DFT results

Q: What does PBEsol give for Co2Ni2RuSi10 in I4mm (biaxially strained by -2.25% in the (001) plane)?
A: The density of states within about 0.4 eV of the Fermi level is 0.282 states/eV per atom, the energy relative to the unstrained cell is 7.730 meV/atom and the mean in-plane stress, positive in tension is -4.265 GPa.

Q: What does WC give for AlMg14Zn in Amm2?
A: The density of states within about 0.4 eV of the Fermi level is 0.375 states/eV per atom.

Task: estimate the r2SCAN result for PtSi8Ti6Zr in Pm (uniaxially strained by +0.75% along [001]).
Answer: density of states within about 0.4 eV of the Fermi level 0.478 states/eV per atom, energy relative to the unstrained cell 0.184 meV/atom and uniaxial stress, positive in tension 0.631 GPa

Q: What does rev-vdW-DF2 give for MoSe4SnTe4W2 in Cm (+2% biaxial strain in (100), no Poisson relaxation)?
A: The density of states within about 0.4 eV of the Fermi level is 0.254 states/eV per atom, the energy relative to the unstrained cell is 8.212 meV/atom and the mean in-plane stress, positive in tension is 2.638 GPa.